Simulation summary

We ran r²SCAN+rVV10 on tricarbonyl(trimethylenemethane)ruthenium adsorbed on a full inhibitor layer of (dimethylamino)trimethylsilane (bound by SiMe3(NMe2) → SiC5H14N* + ½ H2; 1.9 per nm²), less one molecule per cell, on Cu(110) (clean surface) (1.08 nm² cell) and found that its minimum interatomic distance between C of the adsorbed molecule and Cu of the substrate surface is 1.96 Å, its Ru height of the precursor above the pristine layer's top heavy atom is -2.6 Å and its net Bader charge on the adsorbed molecule is -1.01 e.